Calculated properties

| Compound | System | Theory | Remark | Eb (>0 bound) vs. interstitial H at 5.2 Å in a-SiO₂, EF = E_VBM(Si) [eV] | EB for H relative to H_i 5.2 Å into a-SiO₂ (EF at Si midgap, EB > 0 bound) [eV] | H passivation (binding) energy vs. interstitial H at 5.2 Å depth in amorphous SiO₂, EC − EF = 0 in Si, positive if bound [eV] |
|---|---|---|---|---|---|---|
| Si dangling bond (backed by three O) with added H near the interface of SiO2 on Si(001) under 1.5% biaxial tension | 3.6 Å deep in a-SiO₂, measured from interface 2 | HSE06 | one site in one model; a lower structure may be missing; this method missed its lab check | 2.49 | 2.93 | 3.36 |